Simulation summary

At the r2SCAN-D4//ωB97X-D3(BJ) level, the ligand redistribution WCl5(g) + SiH2I2(g) → WCl4I(g) + SiH2ClI(g) (remark: not checked against measurements; strong spin-orbit coupling is left out) shows a ΔH_rxn at 298 K of -15.6 kJ mol⁻¹.
At the PBE0-D3(BJ)//ωB97X-D3(BJ) level, the gas-phase dissociative ionization e⁻ + GeH(OH)3 → GeH(OH)2 + OH⁺ + 2 e⁻ (remark: not checked against measurements) shows a 0 K thermochemical limit for the reaction of 17.29 eV.